Calculated properties

When Rb2LiAlCl6 in No. 225 is calculated with DFT-PBEsol, the bulk elastic modulus is 27 GPa.
When Sc4HfCd in P4/mmm is calculated with PET-OMat-S (machine-learned potential) (remark: without LO-TO splitting), the top zone-centre optical mode is 194 1/cm.
We ran DFT (LDA) on CaGaPO in No. 156 and found that its computed electronic band gap is 1.79 eV.
We ran HSE06+D3(BJ) on Pt3Te5Se in No. 146 and found that its volume per atom is 22.4 Å3/atom.
When Heusler Co2MnSb in Fm-3m (at 6 GPa) is calculated with DFT (r2SCAN), the magnetic moment per atom is 1.50 Bohr magnetons per atom.
We ran AM05 on B8 MgTe and found that its lowest zone-centre optic mode frequency (negative when imaginary) is 93.57 1/cm, its direction-averaged optical dielectric constant is 9.030, its polarization-averaged long-wavelength refractive index is 3.005 and its signed birefringence (nε − nω) is 0.026.
When HfZrAu2Al2 in No. 38 is calculated with HSEsol, the volume per atom is 18.1 Å3/atom.
When SrCa4CdS6 in No. 12 (on the lattice of SrCa4CdSe6) is calculated with hybrid DFT (HSE06), the computed minimum direct band gap is 3.144 eV.
We ran DFT (LDA) on CaO in No. 221 and found that its computed minimum direct band gap is 2.877 eV. Measurements on CaO (phase not stated) find a smallest direct gap of 6.93 eV (85 K, from exciton states).
When Sr2ZnGa3Al4 in No. 115 is calculated with AM05, the volume per atom is 20.6 Å3/atom.
When Sn7Si in No. 160 (+0.75% biaxial strain in the (11-20) plane) is calculated with r2SCAN+SOC, the mean density of states in a window of roughly ±0.2 eV centred on EF is 0.045 states/eV per atom.
We ran DFT-PBEsol on GaIn3As3Sb in No. 156 (remark: without LO-TO splitting) and found that its top zone-centre optical mode is 240 1/cm.